Calculated properties

compound, space group, theory, remark, result
CuRuTaO6, "P42nm, No. 102", r2SCAN meta-GGA, -, density 7.49 g/cm³
Ca2Au3In, "Fmmm, No. 69", r2SCAN meta-GGA, -, interband ε2 (0.5 eV) 50; interband ε2 (0.75 eV) 31; interband ε2 (1 eV) 19; interband ε2 (1.25 eV) 15; interband ε2 (1.5 eV) 19; interband ε2 (2 eV) 9.1
Sc2AgSn4, "I4/mmm, No. 139", r2SCAN meta-GGA, -, nearest neighbours (Ag–Sn) 3.08 Å; nearest neighbours (Sc–Sn) 3.08 Å
SrPdGe2, "R-3m, No. 166", r2SCAN meta-GGA, -, wavelength (dip in reflectance) 410 nm; reflectance (dip in reflectance) 38 %
Sr3Rh4Bi4, "I-43m, No. 217", r2SCAN+rVV10, -, log moment slope with log volume 0.30; hydrostatic bulk modulus 80.1 GPa
Ni2Mn3V(PO4)6, P1, r2SCAN+U, -, bulk over shear modulus 2.87; longitudinal sound speed 7.73 km/s; transverse sound speed 3.77 km/s; mean sound speed 4.24 km/s; Debye temperature 556 K; minimum lattice thermal conductivity 1.6 W/(m K)
Cd2(PO4)F, "C2/c, No. 15", r2SCAN meta-GGA, -, hole mass (along b) 2.0 m_e; hole mass (at 7° from c) 3.9 m_e; hole mass (at 7° from the normal to the bc plane) 7.9 m_e
La2Pd4InGe3, P-4m2, r2SCAN meta-GGA, "metallic, and in good metals electrons carry most of the heat", bulk over shear modulus 3.37; longitudinal sound speed 4.26 km/s; transverse sound speed 1.96 km/s; mean sound speed 2.21 km/s; Debye temperature 242 K; minimum lattice thermal conductivity 0.61 W/(m K)
La3Pt8Ge, R3m, r2SCAN meta-GGA, -, states at the Fermi level per eV per atom of its element (La 5d) 0.40; states at the Fermi level per eV per atom of its element (La 4f) 0.053; states at the Fermi level per eV per atom of its element (Pt 5d) 0.29; states at the Fermi level per eV per atom of its element (Ge 4s) 0.016; states at the Fermi level per eV per atom of its element (Ge 4p) 0.44
Sc2Br3, "C2/m, No. 12", r2SCAN+rVV10, -, electron mass (along b) 1.2 m_e; electron mass (at 3° from c) 2.5 m_e; electron mass (at 3° from the normal to the bc plane) 4.0 m_e
AlVO4, "Pnc2, No. 30", r2SCAN meta-GGA, -, nearest neighbours (V–O) 1.72 Å; nearest neighbours (Al–O) 1.87 Å
La2ScTiO6, "P21/c, No. 14", r2SCAN+U shifted to the HSE06 gap, -, refractive index at 589 nm (along a) 2.27; refractive index at 589 nm (perpendicular to the ab plane) 2.29; refractive index at 589 nm (along b) 2.32
Ag2Zn2F7, "Fd-3m, No. 227", r2SCAN meta-GGA, -, colour CIELAB (L*) 30; colour CIELAB (a*) -19; colour CIELAB (b*) 10; colour CIELAB (C*) 21
SrZn2P2, P-3m1, r2SCAN meta-GGA, -, quadrupole coupling size (Zn) 3.76 MHz; highest NQR line (Zn) 1.13 MHz; field gradient Vzz (P) -1.17 ×10²¹ V/m²; field gradient's asymmetry (P) 0.00
AgGa5, "P4/mmm, No. 123", r2SCAN meta-GGA, -, "electrons per atom (filled shells, Ag 4d) 9.8; band centre from the Fermi level (filled shells, Ag 4d) -5.37 eV; electrons per atom (filled shells, Ga 4s) 1.2; band centre from the Fermi level (filled shells, Ga 4s) -5.42 eV; electrons per atom (filled shells, Ga 4p) 1.9; band centre from the Fermi level (filled shells, Ga 4p) -4.46 eV"
Ag2MgInSe4, "I-4, No. 82", r2SCAN+rVV10, -, absorption of a small sphere in water (400 to 700 nm) 4.6 μm²/μm³; absorption of a small sphere in water (700 to 1350 nm) 13 μm²/μm³
CaPdIn5, P4/mmm, r2SCAN meta-GGA, -, quadrupole coupling size (Pd) 5.53 MHz; highest NQR line (Pd) 1.66 MHz
La2OsO5, "I4/m, No. 87", r2SCAN meta-GGA, -, net moment 0.0 μB per atom
C8H17NO2, "P21, No. 4", HSE06 hybrid DFT, -, calculated band gap 6.7 eV
Ti6GaSn, "Amm2, No. 38", r2SCAN meta-GGA, -, volume 17 Å³ per atom
RhIrAs6, C2/m, r2SCAN meta-GGA, -, "electrons per atom (filled shells, Rh 4d) 8.2; band centre from the Fermi level (filled shells, Rh 4d) -3.86 eV; electrons per atom (filled shells, Ir 5d) 7.8; band centre from the Fermi level (filled shells, Ir 5d) -4.03 eV; electrons per atom (filled shells, As 4s) 1.7; band centre from the Fermi level (filled shells, As 4s) -11.96 eV"
CsMg4AsP2, P4/mmm, r2SCAN+rVV10 shifted to the HSE06 gap, -, refractive index at long wavelengths 2.53; electronic permittivity 6.41; refractive index at 589 nm 2.78; birefringence at long wavelengths 0.035; birefringence at 589 nm 0.058; onset of direct absorption at 1 per μm 2.64 eV
CuMg2Ta2O8, "C2/c, No. 15", r2SCAN meta-GGA, -, energy of formation -2.7 eV per atom
HfMoGe, Pnma, r2SCAN meta-GGA, -, states at the Fermi level per eV per atom of its element (Hf 5d) 0.40; states at the Fermi level per eV per atom of its element (Mo 4d) 0.57; states at the Fermi level per eV per atom of its element (Ge 4s) 0.006; states at the Fermi level per eV per atom of its element (Ge 4p) 0.074
Mg2Sn5, "Pmmn, No. 59", r2SCAN meta-GGA, -, calculated band gap 0.0 eV
Ta4Rh5Ga, "Pmmm, No. 47", r2SCAN meta-GGA, -, calculated band gap with spin-orbit coupling 0.00 eV
Sr3Pd2Ag9, Immm, r2SCAN meta-GGA, -, permittivity at 633 nm (ε1) -7.1; permittivity at 633 nm (ε2) 7.5
MgMn6As4, "P-6m2, No. 187", r2SCAN meta-GGA, -, shear modulus 39.1 GPa; Young's modulus 97.8 GPa; Poisson ratio 0.25; density 6.00 g/cm³; hydrostatic bulk modulus 65.7 GPa; universal anisotropy index 0.42
TmSCl, "Pmmn, No. 59", HSE06 hybrid DFT, 4f levels left out, calculated least direct gap 3.90 eV
Ca5PdAu2, Pbam, r2SCAN meta-GGA, -, reflectance (450 nm) 58 %; reflectance (550 nm) 67 %; reflectance (633 nm) 70 %; reflectance (650 nm) 70 %
Ag6Au3Sn, "P21/m, No. 11", r2SCAN meta-GGA, -, plasma frequency 5.71 eV; rms Fermi velocity 9.02 ×10⁵ m/s; resistivity times mean free path 14.3 ×10⁻¹⁶ Ω m²; lowest plasma frequency 5.31 eV; highest plasma frequency 6.21 eV; resistivity times mean free path along best axis 12.2 ×10⁻¹⁶ Ω m²
Ga3Bi2, "R-3c, No. 167", r2SCAN+rVV10, -, volume 26 Å³ per atom